Task: estimate the r²SCAN result for cubic Al2NiY6 [Fm-3m].
Answer: crystallographic density Dx 4.31 g cm⁻³, E_hull (compound itself excluded from the hull) 182 meV atom⁻¹, cohesive energy of the solid 4.21 eV atom⁻¹ and N(EF) 0.72 per eV per atom